Within r²SCAN+SOC, Ag2H2F5 (No. 71) (remark: doubtful: it includes the strain energy of another functional's geometry) is found to have an E_form of -1.40 eV per atom.

Within PBEsol, a Ga substitutional on Si (next to 6 Hf and 2 Si) in C49 hafnium disilicide (No. 63) (2.78% Ga doping) is found to have a DOS near EF (about ±0.4 eV) of 0.229 states/eV per atom.

Within HSE06, the (11-20) surface of BaVF6 (R-3) (7.4 Å film) is found to have a CBM depth below vacuum of 4.97 eV.

Within r²SCAN, a 2D sheet of ordered W0.5Mo0.5Te0.5SSe0.5 (remark: doubtful) is found to have a CBM depth below vacuum of 4.66 eV.

Within r²SCAN, a (10-10) surface slab of PbSnS2 (roughly 8 Å in thickness, a {211} face of the cubic parent, outermost lead substituted with mercury) is found to have a CBM depth below vacuum of 4.20 eV.

A Cd substitutional on Cu in Pd5AuCu2 (No. 139) (12.5% Cd doping) was studied in r²SCAN, where its DOS near EF (about ±0.4 eV) equals 0.794 states/eV per atom.

A (10-10) surface slab of Mg2Ir3Sb (roughly 8 angstroms thick, using the ordered phase's crystallographic axes) was studied in HSEsol, where its DOS near EF (about ±0.2 eV) equals 0.464 states/eV per atom.

BaSrCoVO6 (F-43m) was studied in WC (remark: doubtful: the cell and its end members may not have kept one structure), where its E_mix (ref. Sr2CoVO6 and Ba2CoVO6, both Fm-3m) equals 5.093 meV/atom.

Neutral H at an interstitial site in BaScP2O8 (No. 164) (supercell of 36 atoms) was studied in OFR2, where its DOS near EF (about ±0.4 eV) equals 0.574 states/eV per atom.

A Sn substitutional on Mo (10-fold site) in MoAl4 (No. 8) (1-in-6 replacement) was studied in BEEF-vdW, where its DOS near EF (about ±0.4 eV) equals 0.270 states/eV per atom.

Within HSE06, Ni3PdCu (Cmcm) is found to have a DOS near EF (about ±0.4 eV) of 0.288 states/eV per atom, a near-EF spin polarization of -20.29 % and a maximum spin magnetic moment on a single atom of 1.003 Bohr magnetons.

K2AuBr5 (C2/m) was studied in HSE06 (remark: doubtful), where its CBM effective mass equals 0.34 m_e.